Simulation summary

| crystal | space group | method | compression modulus [GPa] |
|---|---|---|---|
| Ni2Pd4GaSi5 | P21 | r²SCAN | 164 |
| Mn4O4(HF)2(H5O2)(OH)4F5 | P-1 | r²SCAN+rVV10 | 47 |
| BaSiC3 | P6/mmm | r²SCAN | 105 |
| aluminum telluride (AlTe) | C2/m | r²SCAN+rVV10 | 21 |